[rev-vdW-DF2] RhCp(CO) adsorbed on Rh(111): shortest bond from adsorbate Rh to surface Rh = 2.52 Å, shortest bond from adsorbate C to surface Rh = 1.97 Å, longest Rh-C bond length within the adsorbate = 2.52 Å, Rh-H bond length within the adsorbate = 2.01 Å, longest C-C bond length within the adsorbate = 1.49 Å, C-O bond length within the adsorbate = 1.19 Å